crystal & space group & system & method & remark & IP [eV] \\
\hline
CaWO4 (calcium tungsten oxide) & No. 141 & (100) surface, 3.7 Å film & HISS & - & 9.22 \\
AlSiO3 & No. 162 & (10-10) surface, 4.1 Å film & vdW-DF3-opt2 & - & 5.90 \\
MgMnBi2S4Br2 & No. 12 & (100) surface, 12.5 Å film & HISS & not the ground state & 5.56 \\
Pb3CdSeTe3 & No. 38 & (010) surface, 8.8 Å film & HSE06 & - & 4.92 \\
Al2SbBi & - & (110) film, about 9 Å thick, with As for the outermost Bi & HLE17 & - & 5.99 \\
Bi3SbS6 & - & (110) film, about 8 Å thick (on the ordered crystal's own axes), with O for the outermost S & HSEsol & - & 5.39 \\
Ag2GeSTe2 & No. 36 & (010) surface, 7.3 Å film & HSE12s & - & 5.79 \\
Bi2InS4Cl & No. 12 & (010) surface, 5.8 Å film & r2SCAN & - & 5.77 \\
Pb4SSeTe2 & No. 8 & (010) surface, 11.0 Å film & vdW-DF3-opt1 & - & 4.81 \\
WMo2Se3Te3 & - & neutral selenium antisite on the tellurium site (SeTe) (next to 2 Mo and 1 W) in a sheet, 27-atom cell & HSE06 & doubtful & 5.28 \\
PbMnBr4 & No. 10 & sheet, 3 layers & HLE16 & - & 8.52 \\
Sr2La2O5 & No. 64 & (001) surface, 10.2 Å film & HSE06 & - & 4.69 \\